DFT results

HSE06 ΔSCF on r2SCAN+rVV10 geometries predicts that a surface In atom (bonded to 5 O; 1.5 Å below the adsorbate-free surface's top heavy atom) beside the adsorbed product of the step O-H* + Si2Cl6 → O-Si(SiCl3)Cl2* + HCl (SiCl3 = trichlorosilyl) on OH-terminated bixbyite In2O3(111) with a bridging OH density of 3.4 nm⁻² (coverage 0.56 × 10¹⁴ cm⁻²) (remark: its lab check passed, but had no case like this; the product may have lower forms) has an In 3d5/2 binding energy shift relative to the substrate peak of 0.53 eV.

r2SCAN with HSE06 band edges predicts that interstitial Pt in wurtzite InN (space group P63mc) (remark: an unsure finite-size correction; a lower state may be missing; spin-orbit coupling matters here, and is left out; less sure for a partly filled d or f shell; this method missed its lab check) has a (2+/+) level relative to the valence band maximum of 0.38 eV and a (2+/+) level's depth below the conduction band minimum of 0.30 eV.